Nb2Ti3HfN6 (No. 156), at 2 GPa by GGA-PBEsol => density of states within about 0.4 eV of the Fermi level 0.414 states/eV per atom
MnFe4B2P (I4/mcm), -4.5% biaxial strain in the (100) plane by GGA-PBEsol => density of states within about 0.4 eV of the Fermi level 0.921 states/eV per atom, spin polarisation near the Fermi level -17.56 %, largest spin moment on one atom 1.607 μB, energy relative to the unstrained cell 41.08 meV/atom, mean in-plane stress, positive in tension -15.17 GPa
Al2Cr3Ta5C6 (No. 156), +3% (0001) biaxial strain by GGA-PBEsol => density of states within about 0.4 eV of the Fermi level 0.486 states/eV per atom, spin polarisation near the Fermi level 31.60 %, largest spin moment on one atom 1.732 μB
VMoW2S8 (No. 25) by GGA-PBEsol => density of states within about 0.4 eV of the Fermi level 0.235 states/eV per atom
ReMoS3Se (No. 25), -2.4% (010) biaxial strain by LDA => density of states within about 0.4 eV of the Fermi level 0.381 states/eV per atom
Al10Cu4Ru (No. 166), +2.4% (0001) biaxial strain by GGA-PBE => density of states within about 0.4 eV of the Fermi level 0.348 states/eV per atom
TiWO4 (No. 30), uniaxial [100] strain of -2.4% by r²SCAN => density of states within about 0.4 eV of the Fermi level 0.611 states/eV per atom
Sb (I41/amd) by LDA => density of states within about 0.4 eV of the Fermi level 0.547 states/eV per atom
GeBi2Ga2Te7 (No. 156) by rev-vdW-DF2 (remark: doubtful: the average over energy may be far from the value at the Fermi level itself, and can even change the other way) => density of states within about 0.4 eV of the Fermi level 0.389 states/eV per atom
GaBNAs (No. 156) by rev-vdW-DF2 => density of states within about 0.4 eV of the Fermi level 0.262 states/eV per atom
Sn2ReMoS8 (No. 156), -1% (0001) biaxial strain by PBE+D3(BJ) => density of states within about 0.4 eV of the Fermi level 0.232 states/eV per atom, energy relative to the unstrained cell 2.984 meV/atom, mean in-plane stress, positive in tension -2.425 GPa
FeTaO2Se2 (Cmmm) by GGA-PBEsol (remark: not the ground state; doubtful) => density of states within about 0.4 eV of the Fermi level 0.674 states/eV per atom
orthorhombic CuSe by r2SCAN+D3(BJ) => density of states within about 0.4 eV of the Fermi level 0.341 states/eV per atom, energy relative to the P63/mmc structure -6.79 meV/atom
AlTl4InSb6 (No. 8) by GGA-PBE => density of states within about 0.4 eV of the Fermi level 0.137 states/eV per atom
HfNi3PtSi (No. 156) by vdW-DF2 => density of states within about 0.4 eV of the Fermi level 0.659 states/eV per atom
Ni6Pd3Fe2Mn (No. 25) by GGA-PBE => density of states within about 0.4 eV of the Fermi level 0.799 states/eV per atom, spin polarisation near the Fermi level -43.90 %, largest spin moment on one atom 3.508 μB
C14 ScFe2 (P63/mmc), -3% biaxial strain in the (10-10) plane by r²SCAN => density of states within about 0.4 eV of the Fermi level 0.573 states/eV per atom, spin polarisation near the Fermi level -13.45 %, largest spin moment on one atom 2.133 μB
Ti2ZrN3 (No. 12), -2.4% (010) biaxial strain by GGA-PBEsol => density of states within about 0.4 eV of the Fermi level 0.370 states/eV per atom, energy relative to the unstrained cell 21.86 meV/atom, mean in-plane stress, positive in tension -14.58 GPa
Mo2Nb2S5Se3 (No. 156) by GGA-PBEsol (remark: doubtful) => density of states within about 0.4 eV of the Fermi level 0.380 states/eV per atom
In3Ag2Au3Pd4 (No. 164), at 9 GPa by GGA-PBEsol => density of states within about 0.4 eV of the Fermi level 0.317 states/eV per atom
Hf2CN (No. 5), +1.5% (001) biaxial strain by LDA => density of states within about 0.4 eV of the Fermi level 0.240 states/eV per atom
Si3Ge3P8 (Pm) by WC => density of states within about 0.4 eV of the Fermi level 0.215 states/eV per atom
W2Hf2BaS6 (No. 123) by RPBE => density of states within about 0.4 eV of the Fermi level 0.282 states/eV per atom
Pd2CoRuSi8 (No. 99), +3% (001) biaxial strain by GGA-PBE => density of states within about 0.4 eV of the Fermi level 0.313 states/eV per atom, energy relative to the unstrained cell 6.942 meV/atom, mean in-plane stress, positive in tension 2.104 GPa